## Bi(01-12)/AlGaN2(100) [wurtzite (11-20)] stack
r²SCAN+rVV10 results
remark: this method failed a lab check: work of separation
interface separation energy: 0.563 J m⁻²

## NaI(100)/CdTe(110) stack
r²SCAN+rVV10 results
interface separation energy: 0.255 J m⁻²
minimum interfacial distance: 3.17 Å
interfacial dipole: -0.579 eV

## PdCoO2(01-12)/BaSnO3(100) stack
r²SCAN+rVV10 results
remark: this method failed a lab check: work of separation
interface separation energy: 2.09 J m⁻²

## TaC(100)/MnGa(001) stack
r²SCAN+rVV10 results
interface separation energy: 2.75 J m⁻²
minimum interfacial distance: 2.05 Å

## hexagonal ZnS(10-10) [4H polytype]/CuSbS2(001) stack
r²SCAN+rVV10 results
interface separation energy: 0.616 J m⁻²
minimum interfacial distance: 2.26 Å
interfacial dipole: 0.453 eV

## body-centered cubic W(111)/WSi2(110) stack
r²SCAN+rVV10 results
interface separation energy: 4.69 J m⁻²
minimum interfacial distance: 2.37 Å
interfacial contact potential: -0.0939 eV

## cubic ZnS(100)/AgTcO4(001) stack
r²SCAN+rVV10 results
interface separation energy: 0.990 J m⁻²
minimum interfacial distance: 2.10 Å
interfacial dipole: 1.53 eV

## RbO(011)/CsO(010) stack, coincidence cell 3
r²SCAN+rVV10 results
interface separation energy: 0.242 J m⁻²
minimum interfacial distance: 2.70 Å
interfacial dipole: -0.000362 eV

## Ca(100)/Pb(100) stack
r²SCAN+rVV10 results
interface separation energy: 1.43 J m⁻²
minimum interfacial distance: 3.27 Å
interfacial contact potential: -1.08 eV

## Pnma Li3PO4(110) on Pna21 MgSiN2(120), fit 2
r²SCAN+rVV10 results
interface separation energy: 1.24 J m⁻²
minimum interfacial distance: 1.79 Å
interfacial dipole: -1.60 eV

## Pt(100)/TiAl(001) stack, coincidence cell 2
r²SCAN+rVV10 results
interface separation energy: 7.52 J m⁻²
minimum interfacial distance: 2.69 Å
interfacial contact potential: 1.12 eV

## Fm-3m KCl(100) on Ia-3d Y3Al5O12(100)
r²SCAN+rVV10 results
interface separation energy: 0.672 J m⁻²
minimum interfacial distance: 2.25 Å
interfacial dipole: -0.971 eV

## R-3 ZnPdF6(0001) on R-3c Al2O3(0001), fit 2
r²SCAN+rVV10 results
interface separation energy: 1.97 J m⁻²
minimum interfacial distance: 1.92 Å
interfacial dipole: 1.82 eV

## P21/m TiS3(001) on Pm-3m SrZrO3(110)
r²SCAN+rVV10 results
interface separation energy: 0.466 J m⁻²
minimum interfacial distance: 2.94 Å
interfacial dipole: -0.242 eV

## Ni(001) coating on BeAl2O4(100)
r²SCAN+rVV10 results
remark: this method failed a lab check: a work of adhesion's change between two substrates
work of interfacial separation per unit area: 1.95 J m⁻²
work of adhesion (capped at twice the metal surface energy): 1.95 J m⁻²
Young–Dupré contact angle: 109 °

## Ru(0001) coating on MoN(10−10)
r²SCAN+rVV10 results
work of interfacial separation per unit area: 3.66 J m⁻²
work of adhesion (capped at twice the metal surface energy): 3.66 J m⁻²
Young–Dupré contact angle: 82.6 °
equilibrium interface separation d_eq: 1.68 Å